Computed values

## amorphous HfO2 with 6.7 F per nm², Br atom (bonded to Hf of the surface) of reacted HBr (split into Br (on Hf) and H (on O)), coverage 0.84 per nm²
PBEsol ΔSCF on r²SCAN+rVV10 geometries results
remark: its lab check passed, but had no case like this; one small patch, and a learned potential made the glass; the surface is metastable, as it has a lower form; other products may be lower
Br 3d5/2 core ionization energy (relative to the vacuum level of the surface with no adsorbate, calibrated using one experimental peak): 73.65 eV

## hydroxylated anatase TiO2(001) slab with 4.7 terminally bound OH per nm² of surface, Br atom (in Br3Ti; bonded to Ti; accepting an H bond from O) of the adsorbed product of the step O-H* + TiBr4 → O-TiBr3* + HBr, areal coverage of 0.78 per square nanometer
PBEsol ΔSCF on r²SCAN+rVV10 geometries results
remark: its lab check passed, but had no case like this; the real surface's full reconstruction is left out; the product may have lower forms
Br 3d5/2 core ionization energy (relative to the vacuum level of the surface with no adsorbate, calibrated using one experimental peak): 74.60 eV

## Ru(0001), with a quarter layer of O in hcp hollows (2×2), Br atom (bonded to Si, and to Ru of the surface; one of 3 alike) of intact adsorbed SiBr4, coverage 0.99 per nm²
PBEsol ΔSCF on r²SCAN+rVV10 geometries results
remark: its lab check passed, but had no case like this; at best metastable, as a reacted form is lower
Br 3d5/2 core-level binding energy relative to E_F (calibrated against one experimental peak): 69.28 eV